Computed values

Si(110) surface with each topmost Si atom bonded to one H atom, etch step (*Si)SiF3 → *SiF + SiF2(g) (SiF2 leaving; once the site has reacted with 2 HF), periodic slab with a lateral area of 1.25 nm² by r²SCAN+rVV10 => change in outward dipole moment per cell from the initial surface to the transition state -0.09 e Å, Hirshfeld charge on the reacting F atom at the transition state -0.11 e
a-SiO2 (4.1 OH/nm²), etch step (*O)SiF3 + CHF3(g) → *OCHF2 + SiF4(g) (CHF3 breaking the last Si-O back bond; once the site has reacted with 2 HF), Si site, reactant r(Si-F) = 1.56, 1.57, 1.57 Å and r(Si-O) = 1.60 Å, rupture of the 1.60 Å bond, A_cell = 1.45 nm² by r²SCAN+rVV10 (remark: one patch of a glass that a learned potential made; one site of one small amorphous model; the surface is metastable, as it has a lower form) => change in outward dipole moment per cell after the reaction step and removal of any gaseous product, relative to the surface before the step -0.06 e Å
NH2/NH-terminated β-Si3N4(0001) (6.0 and 6.0 nm⁻², respectively), reaction Al-N-H* + TiCl4 → Al-N-TiCl3* + HCl (next cycle's ligand exchange; following N-H* + AlMe3 → N-AlMe2* + CH4 and then N-AlMe2* + NH3 → N-AlMe(NH2)* + CH4 and then N-AlMe(NH2)* + NH3 → N-Al(NH2)2* + CH4; the grafted Al is bonded to one N and two NH2 of the surface), periodic cell with a 1.50 nm² cross section by r²SCAN+rVV10 => change in outward dipole moment per cell from the pre-reaction to the post-reaction surface (any gaseous product removed) -1.28 e Å
otherwise clean GaP(110), reaction AsH2C(CH3)3(g) + Cl* → AsHC(CH3)3* + HCl(g) (exchange with a surface group; the molecule's H atom bonds to the surface group's Cl atom, and the rest of the molecule stays on the surface) at a surface Ga atom, a neighbouring P bears H, 1.25 nm² cell by r²SCAN+rVV10 => change in outward dipole moment per cell from the pre-reaction to the post-reaction surface (any gaseous product removed) 0.34 e Å